{"compound": "Ga3BP4", "space_group": "Amm2, orthorhombic", "method": "HSE06 hybrid DFT", "calculated band gap [eV]": 1.63}
{"compound": "scandium zirconium nitride Sc2ZrN3", "space_group": "Immm, orthorhombic", "system": "uniaxially strained by -0.5% along [010]", "method": "HSE12s", "remark": "without LO-TO splitting", "highest zone-center phonon frequency [cm⁻¹]": 572}